First-principles data

Task: estimate the vdW-DF2 result for Al(NEt2)3 adsorbed on bare Cu(111) (coverage 0.67 per nm², intact).
Answer: length of the shortest adsorbate-to-surface N-Cu bond 2.42 Å